First-principles data

According to RPBE//rev-vdW-DF2, the Langmuir–Hinshelwood step AlCl(a) + H(a) → Al(a) + HCl(a) on the Al-terminated (110) face of Al$_{3}$Ti (remark: this method puts whole depositions too far uphill) has a ΔE of reaction with adsorbates at infinite separation of 1.42 eV.

According to r2SCAN+rVV10, the band of the antisymmetric B-Cl stretch of Cl bonded to B and Ru (mixed with the Ru-B stretch of B bonded to two Cl and three Ru; one mode per cell) at the reacting site after the step BCl3 → BCl2* + Cl* on bare Ru(0001) (1.0 nm² cell) (remark: the product may have lower forms) has an avg. bond length (stretching bonds) of 1.884 Å, a Cartesian IFC between the bonded atoms in the bond direction of 6.2 eV/Å² and a band composition (share of the assigned motion) of 59 %.

At the r2SCAN+rVV10 level, polar orthorhombic (Pca21) Hf$_{0.5}$Zr$_{0.5}$O$_{2}$ with Y on 6.25% of the cation sites and compensating vacancies on 1.56% of the O sites ((001) film at -1% biaxial strain, one quasi-random Hf15Zr15Y2O63 cell) shows a mean Bader net atomic charge on yttrium of 2.23 e, a mean Bader net atomic charge on hafnium of 2.73 e, a mean Bader net atomic charge on zirconium of 2.68 e and a mean Bader net atomic charge on oxygen of -1.36 e.

At the B2GP-PLYP-D3(BJ)//ωB97X-D3(BJ) level, the gas-phase ion-pair formation e⁻ + CrOBr3 → CrOBr2⁺ + Br⁻ + e⁻ (remark: not checked against measurements; spin-contaminated) shows a thermochemical threshold at 0 K of 8.84 eV.

According to a collision-limit estimate on PBE0-D3(BJ), the gas-phase reaction Ta(NEt)Me3 → Ta(NEt)Me2 + Me (remark: not checked against measurements) has an upper-bound log10 k(p→∞) at 200 °C, with k in s⁻¹ of -18.8, an upper-bound log10 k(p→∞) at 300 °C, with k in s⁻¹ of -12.4 and an upper-bound log10 k(p→∞) at 400 °C, with k in s⁻¹ of -7.9.

According to ωB97M-V//ωB97X-D3(BJ), the gas-phase dissociative electron attachment e⁻ + HfCl(NMe2) → HfCl⁻ + NMe2 (remark: not checked against measurements; the spin-orbit correction may lower a closed shell slightly too much) has a thermochemical threshold at 0 K of 3.71 eV.

At the DFT-HSE06 level, N incorporated in place of trivalent Ge (bonded to three Ge) near the interface of the Al$_{2}$O$_{3}$/Ge(001) stack (0.3 Å into the Ge from interface 1, the upper (001) face of Ge against Al2O3) (remark: one site in one model; this method missed its lab check) shows an isotropic 73Ge hyperfine splitting constant of the atom bearing the most spin density, in the -1 charge state of -189.1 MHz.

At the PBEsol ΔSCF on r2SCAN geometries level, a Hf atom (bonded to 3 O at 1.92 to 2.04 Å and 1 N at 1.95 Å; bonded to the added N; 3.0 Å into the monoclinic HfO2(010) from the electrode's outer plane) at N on O's site (2.1 Å into the monoclinic HfO2(010) from the electrode's outer plane) in a stack of TiN(001)/m-HfO$_{2}$(010)/TiN(001) stack (remark: atoms' shifts narrowly missed their lab check; one small model of the interface; the stack has a lower, rebuilt form; includes a wider rearrangement of the stack; atoms move off their sites; a final state screened by an electron from the metal, up to 1 eV under the poorly screened one; the oxide's binding energies are probably too high) shows a Hf 4f XPS binding energy difference (solid vs. Fermi level minus gas-phase HfF$_{4}$ vs. vacuum level) of -8.91 eV.

According to r2SCAN+rVV10//rev-vdW-DF2, SiH2I adsorbed on Ru/Si-terminated CsCl-type RuSi(110) precovered with 6.2 CO per nm² (0.97 nm² cell) (remark: the same calculation in rev-vdW-DF2 missed its lab check on clean surfaces) has a formation energy taking SiH$_{4}$(g), HI(g) and H$_{2}$(g) as reference states of -2.16 eV and a coverage-induced change in adsorption energy from the clean surface (positive if weaker) of 0.25 eV.

According to DFT-r2SCAN, an O atom (bonded to 3 In and 1 Zn at 2.04 to 2.23 Å) in amorphous In-Ga-Zn-O (In:Ga:Zn = 2:1:2) (defect-free, quenched sample 2) (remark: such values missed their lab check; a learned potential made the glass) has a C_Q (e²qQ/h) of ¹⁷O of 2.90 MHz and a quadrupolar asymmetry parameter η$_{Q}$ of 0.20.

According to one-shot HSE06 on r2SCAN+rVV10 orbitals and geometries, a free-standing Hf$_{0.5}$Zr$_{0.5}$O$_{2}$ slab (parent phase: polar orthorhombic Pca21, orientation: (111), cation layers: 2) (polar axis c, Hf and Zr in alternate planes, bare) (remark: not checked against measurements; includes the effect of the field from its faces' net charge) has a surface excess energy per unit area relative to the parent crystal, averaged over both sides of 1.189 J/m² and a total energy relative to the bulk m-phase (P21/c) of 907.9 meV per cation.

According to HSE06 on r2SCAN geometries, an In atom (neighbours O at 2.15, 2.16, 2.22 and 2.23 Å; nearest metal Zn at 2.93 Å; 1.97 Å from the defect) with the most spin in its sphere at an O vacancy (charge +1; the missing O was bonded to 3 In; nearest metals In at 2.0 Å, In at 2.0 Å, In at 2.2 Å, Zn at 3.2 Å and Zn at 3.2 Å) in amorphous In-Zn oxide (In:Zn = 1:5) (remark: a learned potential made the glass; it may ionize in a larger cell; this form is never the stable one in HSE06) has a s-orbital spin population in the atom's PAW sphere of 0.090 electrons, a p-orbital spin population in the atom's PAW sphere of 0.054 electrons and a d-orbital spin population in the atom's PAW sphere of 0.006 electrons.

At the HSE06 on r2SCAN geometries level, an O atom (bonded to 2 In and 2 Zn; 2.90 Å from the defect) at an O vacancy holding two H (charge 0; as two H on metals; the missing O was bonded to 4 In; nearest metals In at 2.1 Å, In at 2.2 Å, In at 2.2 Å, In at 2.3 Å and Zn at 3.5 Å) in amorphous ternary oxide containing indium and zinc in a mole ratio of 1 to 1 (remark: such values missed their lab check; a learned potential made the glass; the sign means little, as η is near 1) shows a C_Q (e²qQ/h) of ¹⁷O of 3.79 MHz.

At the PBEsol on HSE06 geometries level, a Si dangling bond (backed by three C) with added F (charge 0; 0.1 Å into the amorphous SiO2 from the interface at the Si face (0001) of 4H-SiC; nearest its centre are F at 0.8 Å, Si at 0.8 Å and C at 2.2 Å) in a stack of SiO$_{2}$ on 4H-SiC(0001) and (000-1) (model 3) (remark: atoms' shifts narrowly missed their lab check; one small model of the interface) shows a defect-induced initial-state Si 2p core-level shift for one atom 3.3 Å from the defect center of 0.02 eV, a defect-induced initial-state O 1s core-level shift for one atom 3.3 Å from the defect center of -0.04 eV, a defect-induced initial-state Si 2p core-level shift for one atom 3.4 Å from the defect center of 0.03 eV, a defect-induced initial-state Si 2p binding-energy shift for one atom 3.7 Å from the defect center (lower-valued of 2 site types at that distance) of -0.05 eV, a defect-induced initial-state Si 2p binding-energy shift averaged over 2 atoms 3.7 Å from the defect center (higher-valued of 2 site types at that distance) of 0.05 eV and a defect-induced initial-state Si 2p core-level shift for one atom 3.8 Å from the defect center of 0.05 eV.

According to RPBE on rescaled PBEsol geometries, an isolated [0001] nanowire with a diameter of 0.85 nm, made of Co (space group P6$_{3}$/mmc) (22 atoms per repeat, 300 K, current along the wire) (remark: not checked against measurements) has a ballistic quantum conductance at ΔE$_{F}$ = -0.2 eV of 8.66 G₀, a ballistic quantum conductance at ΔE$_{F}$ = -0.1 eV of 6.55 G₀, a ballistic quantum conductance at ΔE$_{F}$ = +0.1 eV of 7.82 G₀ and a ballistic quantum conductance at ΔE$_{F}$ = +0.2 eV of 8.27 G₀.

According to DFT (LDA), polar orthorhombic (Pca21) HfO$_{2}$ with Mg on 3.12% of the cation sites and compensating vacancies on 1.56% of the O sites (clamped to the polar phase's (111) plane at +3% biaxial strain, in its own lowest orientation, one quasi-random Hf31MgO63 cell) (remark: not checked against measurements) has a relative energy (polar Pca2_1 film = 0) of 0.0 meV per formula unit.

According to PBEsol with spin–orbit coupling + Landauer transport, the hcp Ru(0001) / P-3m1 Pt2Al3(11-20) junction (listed from the bottom up, matched at 12:2 surface cells, strained by up to 2.1%, close-packed rows parallel) (remark: the same calculation in r2SCAN missed its lab check on sharp joins of pure metals; an idealized interface) has a specific resistance (resistance × area) of 2.43 fΩ m², a mean probability of electron backscattering into the lower Ru for incidence from that side of 83.9 %, a mean backscattering probability for electrons from the upper Pt$_{2}$Al$_{3}$ of 44.7 % and a specific Landauer conductance (per unit area) of 0.2648 ×10¹⁵ S/m².

According to DFT-r2SCAN, As$_{Cd}$ in zinc-blende CdS (space group F$\bar{4}$3m) has a N$_{unpaired}$ (q = +3) of 0.0, a N$_{unpaired}$ (q = +2) of 1, a N$_{unpaired}$ (q = +1) of 0.0 and an on-site magnetic moment of As in the +2 charge state, integrated over the PAW sphere of 0.10 μ_B.

According to HSE06-D3(BJ)//r2SCAN+rVV10, Si3H8 adsorbed on amorphous Al$_{2}$O$_{3}$ with 7.2 OH/nm² (1.11 nm² cell) (remark: not checked against measurements; includes a surface proton's move; one patch of a glass that a learned potential made; the slab has a lower form) has an E$_{ads}$ of the molecule (negative = bound) of -1.01 eV.

At the ωB97X-D3(BJ) level, gaseous GeF(NH2)2⁻ (singlet, anion of: diamidofluorogermanium) shows a zero-point energy of 1.412 eV, a lowest harmonic vibrational frequency of 58 cm⁻¹ and an ω$_{max}$ (harmonic) of 3583 cm⁻¹.

According to harmonic transition-state theory on rev-vdW-DF2, Si$_{3}$H$_{8}$* → SiH$_{3}$SiH$_{2}$* + SiH$_{3}$* on Si/CoSi$_{2}$(111) (Si-terminated substrate, 16.1 added Si/nm²) (1.12 nm² cell) (remark: this method missed its lab check on clean surfaces' barriers) has a log10 of the rate constant of the forward reaction in s⁻¹ at 200 °C of 2.5, a log10 of the rate constant of the forward reaction in s⁻¹ at 300 °C of 4.1, a log10 of the rate constant of the forward reaction in s⁻¹ at 400 °C of 5.3, a lg(k$_{rev}$/s⁻¹) at 300 °C, site-normalised, unit coverages of -6.0 and a log₁₀ of the surface reaction probability per collision from the gas phase at 300 °C of -8.4.

At the harmonic transition-state theory on rev-vdW-DF2 level, the reaction CH2CCHCCH* → CHCCHCCH* + H* on Si-terminated PtSi(011) (axes b < a < c) (remark: this method missed its lab check on barriers) shows a log10 of the rate constant of the forward reaction in s⁻¹ at 200 °C of -3.6, a log10 of the rate constant of the forward reaction in s⁻¹ at 300 °C of -0.7, a log10 of the rate constant of the forward reaction in s⁻¹ at 400 °C of 1.4, a lg(k$_{rev}$/s⁻¹) at 300 °C, site-normalised, unit coverages of 0.3 and a log₁₀ of the surface reaction probability per collision from the gas phase at 300 °C of 0.0.

According to r2SCAN (VASP), Fe_Ga at the ESF on the (111) plane in GaAs (space group F$\bar{4}$3m) (charge 0) has a V$_{rel}$ (far from the fault) of -0.9 Å³.

At the DFT-PBEsol level, Cu$_{i}$ in monoclinic ZrO$_{2}$ (space group P2$_{1}$/c) (in the lowest form on its migration path) (remark: a rival form or path lies close; not checked against measurements) shows a relaxation volume of the defect with charge +2, electron chemical potential at the VBM of 6.3 Å³ and a relaxation volume in charge state +2 with the Fermi level at the conduction band minimum of 8.2 Å³.

According to ωB97M-V with measured sublimation enthalpies and rev-vdW-DF2's formation energy of the solid, the reaction Ta(N(CH3)2)5(g) + 4 SiH3Cl(g) → TaSi2(s) + 2 SiH2Cl2(g) + 5 CH3NCH2(g) + 13/2 H2(g) (remark: this method missed its lab check) has a heat of reaction at 298 K (ΔH) of 4.23 eV.

According to r2SCAN-D4//ωB97X-D3(BJ), the gas-phase dissociative ionization e⁻ + BiMe → Bi + CH3⁺ + 2 e⁻ (remark: not checked against measurements) has a thermochemical threshold at 0 K of 11.81 eV.

According to RPBE, Ge (space group Fd$\bar{3}$m) (in shear on (110) along [001], other stresses relaxed) (remark: not checked against measurements) has an engineering shear strain γ$_{m}$ corresponding to the stress maximum of 26.3 %.

According to B2GP-PLYP-D3(BJ)//ωB97X-D3(BJ), the gas-phase dissociative electron attachment e⁻ + Ru(allyl)Br(CO) → RuBr(CO) + allyl⁻ (remark: not checked against measurements; a ground state's spin is unsure) has a thermochemical threshold at 0 K of 3.23 eV.

At the DFT-PBEsol level, tetragonal P42/nmc Hf$_{0.5}$Zr$_{0.5}$O$_{2}$ with Ce substituting 12.5% of the cations (clamped to the polar phase's (111) plane at 0% biaxial strain, in its own lowest orientation, one quasi-random Hf14Zr14Ce4O64 cell) (remark: the same calculation in r2SCAN+rVV10 missed its lab check; the tetragonal cell is distorted, and is tetragonal only on average) shows a direction-averaged clamped-strain static permittivity of 40.6, a static relative permittivity perpendicular to the film plane, strain held fixed, 4-fold axis inclined about 55° to the normal of 38.7, an ε$_{min}$^S (static, smallest principal value) of 24.1, a middle eigenvalue of the static dielectric tensor at fixed strain of 47.0 and a maximum principal value of the clamped static dielectric tensor (constant strain) of 50.8.

At the ωB97M-V//ωB97X-D3(BJ) level, the electron-induced heterolytic cleavage SnFBr$_{3}$ → SnFBr$_{2}$⁺ + Br⁻ in the gas phase (remark: not checked against measurements) shows a thermochemical threshold at 0 K of 8.37 eV.

According to r2SCAN ΔSCF, Au$_{Si}$ in α-quartz SiO$_{2}$ (space group P3$_{2}$21) (charge -1, atom: Si with 4 O at 1.60 to 1.63 Å, 3.1 Å from the defect) (remark: such values missed their lab check; the frozen core may make Si's shifts 10 to 20% too large) has an E$_{B}$(Si 2p) − E$_{B}$(Si 2p, perfect crystal) of -1.47 eV, an initial-state contribution to the Si 2p core-level shift relative to the perfect crystal of -1.28 eV and a final-state relaxation contribution to the Si 2p BE shift from the perfect-lattice value of -0.19 eV.

According to DFT-HSE06, wurtzite AlN alloyed with Sc at 8.33% of the cation sites (stress-free, one quasi-random Al44Sc4N48 cell) has a basal-plane static dielectric constant at fixed strain of 8.11 and a static dielectric constant parallel to c at constant strain, ε$_{∥}$^S of 9.95.